First-principles data

## triclinic ScAgH4Cr2O10 (space group P-1, No. 2), neutral H self-interstitial, 36-atom cell
HLE17 results
net spin magnetic moment per cell: 1.004 μ_B

## hexagonal ordered ScTe0.5Se0.5 (space group P63/mmc, No. 194)
r²SCAN results
DOS within ~0.4 eV of E_F: 0.470 states/eV per atom

## ScBr3 (space group R-3), sheet, 1 layer
r2SCAN+D3(BJ) results
cleavage energy E_cl: 0.19 J/m²

## hexagonal Zr3CoNi2Al3 (space group P-62m, No. 189)
GGA-PBEsol results
elastic modulus C33: 165.1 GPa
elastic modulus C44: 89.59 GPa
Voigt-Reuss-Hill Poisson ratio ν_VRH: 0.341
longitudinal wave speed c_L in a polycrystal: 5.917 km s⁻¹
polycrystalline transverse sound velocity: 2.910 km s⁻¹
Θ_D (elastic): 390.2 K

## monoclinic Al3N2P (space group Cm, No. 8), neutral vacant P site (site 1 of 2), 36-atom cell, from the pure elements
r2SCAN+D4 results
E_f: 2.00 eV

## orthorhombic Sr2Zn4Ga3Ge (space group C222, No. 21), Al on the Ga site (4-fold site), 1 in 9
BEEF-vdW results
DOS within ~0.4 eV of E_F: 0.357 states/eV per atom

## tetragonal Sc4Rh3Cu (space group P4/mmm, No. 123), neutral Cu on the Sc site (14-fold site), 32-atom cell
HSE results
DOS within ~0.4 eV of E_F: 0.359 states/eV per atom

## cubic CsRbHgTe (space group F-43m, No. 216), neutral vacant Hg site, 32-atom cell, from the pure elements
r²SCAN results
E_f: 0.00 eV